Computed values

RPBE//r2SCAN+rVV10 gives the reaction Hf(CF3COO)2* + 2 Cl* → Hf vacancy + HfCl2(CF3COO)2(g) at a top Hf atom (originally bonded to 4 O and 3 Cl) on Cl-terminated m-HfO2(-111) (9.2 Cl nm⁻²) (1.31 nm² surface cell) (remark: not checked against measurements; includes the strain of a crowded layer; may include a rearrangement of the surface) an energy change on desorption of the etch product of 0.57 eV.
PBEsol ΔSCF on r2SCAN+rVV10 geometries gives a surface Ru atom (bonded to 9 Ru, and to Cl of the adsorbate; 1.2 Å below the adsorbate-free surface's top heavy atom; one of 3 alike) beside the adsorbed product of the step Si2Cl6 → SiCl3* + SiCl3* (SiCl3 = trichlorosilyl) on Ru(0001), with a quarter layer of O in hcp hollows (2×2) (coverage 0.99 per nm²) (remark: its lab check passed, but had no case like this; the product may have lower forms) a Ru 3d5/2 core-level binding energy relative to E_F (calibrated against one experimental peak) of 279.70 eV and a XPS chemical shift of Ru 3d5/2 from the substrate component of -0.29 eV.
rev-vdW-DF2//r2SCAN+rVV10 gives the reaction HCl(g) → HCl(surface, split or whole) on hydroxylated α-Al2O3(1-102), with 4.1 terminal OH and 4.1 bridging OH per nm², after adsorbing 3.3 HCl per nm² (1.22 nm² surface cell) (remark: not checked against measurements; the starting surface has a lower form) a coverage-averaged reaction energy, 0 → this coverage of -1.86 eV and a mean energy of reaction for raising the coverage from 1.6 per nm² to this value of -1.66 eV.
LDA on r2SCAN+rVV10 geometries predicts that a shorted capacitor of tetragonal (P42/nmc) ZrO2 (100) between Ru(0001) electrodes (8 cation planes thick, clamped to the polar phase's lattice, pseudocubic indices, fourfold axis in the plane along the polar phase's long axis, hcp Ru strained to fit the film, abrupt single-domain model) (remark: not checked against measurements; the electrode is strained by up to 5.5%; the film's middle turned polar) has a magnitude of the out-of-plane electric field in the film of 1.2 MV/cm.